Simulation summary

r2SCAN gives intermetallic Mg₂HfNi₂ in No. 107 a calculated density of 6.93 g/cc, a cohesive energy of 4.06 eV atom⁻¹ and a density of states at the Fermi level of 0.554 per eV per atom.
r2SCAN predicts that the (0001) facet of intermetallic Ba₂PtAg in No. 164 has a work function φ of 2.42 eV.
r2SCAN+rVV10 gives the (001) surface of MgMo2S7 in P-421m a surface energy per unit area of 0.10 J m⁻².
PySCF (B3LYP, small basis) predicts that Me2Ge(NMe2)2 at 150 °C has an oxide-surface transition-state energy of 0.13 eV, a reaction energy on oxide of -0.63 eV, a log (base 10) of the selectivity factor for oxide of 13.5 and a log10 of the precursor exposure needed to coat the hole, in Pa·s of 4.86.